Calculated properties

We ran PBEsol on the (010) face of orthorhombic NbO8TiW2 (space group Cmmm, No. 65) (10.3 Å film) and found that its computed energy band gap is 0.00 eV.